r2SCAN run on InGaZnO4 with an amorphous structure, O atom (bonded to 2 In, 1 Ga and 1 Zn; 3.07 Å from the defect) at interstitial H (charge -1; as a hydroxyl; nearest metals Zn at 2.6 Å, Zn at 2.7 Å, In at 2.7 Å, In at 2.9 Å and Zn at 3.4 Å) (remark: such values missed their lab check; a learned potential made the glass; it may ionize in a larger cell; metals trap two of the electrons, and in HSE06 such forms are almost never as stable as charge +1) finished: NQCC C_Q for ¹⁷O = 2.32 MHz, asymmetry η_Q of the quadrupole coupling tensor = 0.74
r²SCAN ΔSCF on r²SCAN+rVV10 geometries run on silanol-terminated SiO2 (α-cristobalite, (101) face) with 4.9 single ≡Si–OH sites per nm², Cl atom (in AlCl3; bonded to Al; one of 6 alike) of reacted Al2Cl6 (split into 2 × AlCl3 (on O)), coverage 0.61 per nm² (remark: its lab check passed, but had no case like this; other products may be lower) finished: E_B(Cl 2p3/2) (adsorbate-free surface E_vac = 0, calibrated to one experimental line) = 204.78 eV